DFT results

A 2D sheet of indium(II) telluride (R3m) (layer count 1) was studied in revPBE+D3(BJ) (remark: doubtful: it includes the strain energy of another functional's geometry), where its formation energy equals -0.12 eV per atom.